First-principles data

Within PBE0@PBE, ZrSi2O6 [C2] (+3.6% uniaxial strain along [010]) is found to have a calculated lowest direct bandgap of 7.907 eV. An atomically thin sheet of Ca2ZnCl6 was studied in PBE, where its calculated lowest direct bandgap equals 4.430 eV. Na2TeO [P31m] was studied in PBE, where its calculated lowest direct bandgap equals 0.875 eV. Sr2Ca2As2O [Cmm2] (-1% biaxial strain parallel to (100)) was studied in PBE0@PBE, where its calculated lowest direct bandgap equals 2.821 eV. Within HSE06@PBE, GaAl3N2P2 [Pm] is found to have a calculated lowest direct bandgap of 1.593 eV. Within PBEsol, Li2CdSiSe4 [I-4] (-1.2% biaxial strain in the (001) plane) is found to have a calculated lowest direct bandgap of 2.429 eV. KLiH2O2 [C2] was studied in HSE06, where its calculated lowest direct bandgap equals 5.148 eV. Within GW (G0W0@PBE), ScGaN2 [P3m1] is found to have a calculated lowest direct bandgap of 3.213 eV.